formula & system & theory & remark & thickness coupling coefficient kt² [%] \\
\hline
wurtzite GaN with Be on 4.17% of the cation sites and Zr on 4.17% of the cation sites & stress-free, one quasi-random Ga44Be2Zr2N48 cell & r2SCAN meta-GGA & not checked against measurements & 1.7 \\
cadmium-doped wurtzite ZnS (8.33% of cation sites) & stress-free, one quasi-random Zn44Cd4S48 cell & DFT (PBEsol) & not checked against measurements & 0.3 \\
wurtzite Zn0.67Mg0.33O with Se on 4.17% of the anion sites & stress-free, one quasi-random Zn32Mg16O46Se2 cell & DFT (PBEsol) & not checked against measurements & 11.8 \\